[r2SCAN] WNi2Rh (space group Pmmn): orbital-resolved DOS at EF for W 5d (eV⁻¹ per W atom) = 1.01, orbital-resolved DOS at EF for Ni 3d (eV⁻¹ per Ni atom) = 0.74, orbital-resolved DOS at EF for Rh 4d (eV⁻¹ per Rh atom) = 0.70
[r2SCAN] tetragonal Sr2Pt3InGe4 (space group P-4m2): orbital-resolved DOS at EF for Sr 4d (eV⁻¹ per Sr atom) = 0.31, orbital-resolved DOS at EF for Pt 5d (eV⁻¹ per Pt atom) = 0.27, orbital-resolved DOS at EF for In 5s (eV⁻¹ per In atom) = 0.027, orbital-resolved DOS at EF for In 5p (eV⁻¹ per In atom) = 0.16, orbital-resolved DOS at EF for Ge 4s (eV⁻¹ per Ge atom) = 0.055, orbital-resolved DOS at EF for Ge 4p (eV⁻¹ per Ge atom) = 0.38
[r2SCAN] orthorhombic V5Fe (space group Cmmm): orbital-resolved DOS at EF for V 3d (eV⁻¹ per V atom) = 0.84, orbital-resolved DOS at EF for Fe 3d (eV⁻¹ per Fe atom) = 0.43
[r2SCAN] ScZn2Si2 (space group C2/m): orbital-resolved DOS at EF for Sc 3d (eV⁻¹ per Sc atom) = 0.49, orbital-resolved DOS at EF for Zn 3d (eV⁻¹ per Zn atom) = 0.009, orbital-resolved DOS at EF for Si 3p (eV⁻¹ per Si atom) = 0.20
[r2SCAN] monoclinic CaCuGe3 (space group P2/m): orbital-resolved DOS at EF for Ca 3d (eV⁻¹ per Ca atom) = 0.26, orbital-resolved DOS at EF for Cu 3d (eV⁻¹ per Cu atom) = 0.10, orbital-resolved DOS at EF for Ge 4s (eV⁻¹ per Ge atom) = 0.039, orbital-resolved DOS at EF for Ge 4p (eV⁻¹ per Ge atom) = 0.26
[r2SCAN+rVV10] monoclinic Y2Sb2O (space group C2/m): orbital-resolved DOS at EF for Y 4d (eV⁻¹ per Y atom) = 0.20, orbital-resolved DOS at EF for Sb 5s (eV⁻¹ per Sb atom) = 0.016, orbital-resolved DOS at EF for Sb 5p (eV⁻¹ per Sb atom) = 0.20, orbital-resolved DOS at EF for O 2p (eV⁻¹ per O atom) = 0.014
[r2SCAN] hexagonal Zr6Al2P (space group P-62m): orbital-resolved DOS at EF for Zr 4d (eV⁻¹ per Zr atom) = 0.96, orbital-resolved DOS at EF for Al 3p (eV⁻¹ per Al atom) = 0.29, orbital-resolved DOS at EF for P 3p (eV⁻¹ per P atom) = 0.055
[r2SCAN] TiNi12Al3 (space group P4/mmm): orbital-resolved DOS at EF for Ti 3d (eV⁻¹ per Ti atom) = 0.23, orbital-resolved DOS at EF for Ni 3d (eV⁻¹ per Ni atom) = 0.66, orbital-resolved DOS at EF for Al 3p (eV⁻¹ per Al atom) = 0.12
[r2SCAN] Pd5PtAg6 (space group Immm): orbital-resolved DOS at EF for Pd 4d (eV⁻¹ per Pd atom) = 0.39, orbital-resolved DOS at EF for Pt 5d (eV⁻¹ per Pt atom) = 0.52, orbital-resolved DOS at EF for Ag 4d (eV⁻¹ per Ag atom) = 0.060
[r2SCAN] TiV2Sb (space group Ama2): orbital-resolved DOS at EF for Ti 3d (eV⁻¹ per Ti atom) = 1.23, orbital-resolved DOS at EF for V 3d (eV⁻¹ per V atom) = 1.30, orbital-resolved DOS at EF for Sb 5s (eV⁻¹ per Sb atom) = 0.010, orbital-resolved DOS at EF for Sb 5p (eV⁻¹ per Sb atom) = 0.096
[r2SCAN+U+rVV10] monoclinic NaMnSn2Cl8 (space group P2/m): orbital-resolved DOS at EF for Mn 3d (eV⁻¹ per Mn atom) = 0.094, orbital-resolved DOS at EF for Sn 5s (eV⁻¹ per Sn atom) = 0.59, orbital-resolved DOS at EF for Sn 5p (eV⁻¹ per Sn atom) = 0.011, orbital-resolved DOS at EF for Cl 3p (eV⁻¹ per Cl atom) = 0.25
[r2SCAN] tetragonal LaIr2SnGe (space group P4/nmm): orbital-resolved DOS at EF for Ge 4p (eV⁻¹ per Ge atom) = 0.54